Simulation summary

PBEsol predicts that ZnV2O6 (C2) has an average electron effective mass of 3.35 m_e.